DFT results

| crystal | symmetry | case | functional | remark | result |
|---|---|---|---|---|---|
| LaCo3B4O12 | R32 | - | PBEsol | doubtful | hole eff. mass (directional harmonic avg.) 2.158 m₀ |
| double perovskite Ba2CaTeO6 | - | P = 12 GPa | PBEsol | doubtful | hole eff. mass (directional harmonic avg.) 1.341 m₀ |
| LaScSe3 | P3m1 | - | PBEsol | - | hole eff. mass (directional harmonic avg.) 0.476 m₀ |
| rhombohedral ordered Ga0.6Al0.4Sb | #160 | - | PBE+D4 | - | hole eff. mass (directional harmonic avg.) 0.076 m₀ |
| gamma-Ge3N4 | Fd-3m | - | LDA | doubtful | hole eff. mass (directional harmonic avg.) 0.737 m₀ |
| beta-NaS | P63/mmc | - | BLYP | - | hole eff. mass (directional harmonic avg.) 1.004 m₀ |
| tetragonal Al2 N4 Sc1 Y1 | #123 | - | SCAN | - | hole eff. mass (directional harmonic avg.) 0.333 m₀ |
| trigonal N4 Sn3 | #159 | - | LDA | doubtful | hole eff. mass (directional harmonic avg.) 1.480 m₀ |
| orthorhombic Ag2 Ba1 S4 Sn1 | #23 | under biaxial strain of +1% in the (001) plane, other dimensions fixed | WC | - | hole eff. mass (directional harmonic avg.) 0.445 m₀ |
| Ta3VO10 | Pm | - | PBEsol | - | hole eff. mass (directional harmonic avg.) 2.291 m₀ |
| tetragonal In1 P1 S4 | #82 | uniaxial strain ε = +3% along [100] | PBE | - | hole eff. mass (directional harmonic avg.) 0.997 m₀; energy relative to the unstrained structure 1.352 meV atom⁻¹; uniaxial stress σ (positive in tension) 0.603 GPa |
| Na2LiS3 | Amm2 | +1% biaxial strain in the (001) plane | PBE | - | hole eff. mass (directional harmonic avg.) 0.895 m₀ |